{"formula": "HgIn2Se4", "sg": "I-4", "xc": "PET-OMAD-S (machine-learned potential)", "ΔHf [eV atom⁻¹]": -0.4}
{"formula": "Ta2Ni3Ir", "sg": "#166", "xc": "r2SCAN-L", "ΔHf [eV atom⁻¹]": -0.3}
{"formula": "K2SnGeBr6", "sg": "#146", "xc": "MACE-MPA-0+D3(BJ) (machine-learned potential)", "ΔHf [eV atom⁻¹]": -1.4}
{"formula": "Ti3TaRu4", "sg": "#123", "xc": "HSE", "remark": "doubtful: it includes the strain energy of another functional's geometry", "ΔHf [eV atom⁻¹]": -0.9}
{"formula": "BaMgO2", "sg": "#129", "xc": "HSE", "ΔHf [eV atom⁻¹]": -2.7}
{"formula": "NbRu2", "sg": "#139", "xc": "RPA@r2SCAN", "ΔHf [eV atom⁻¹]": 0.0}
{"formula": "RuCuAl4", "sg": "#166", "xc": "HSE", "ΔHf [eV atom⁻¹]": -0.3}
{"formula": "VRh2Ga", "sg": "#123", "xc": "SOGGA", "ΔHf [eV atom⁻¹]": -0.6}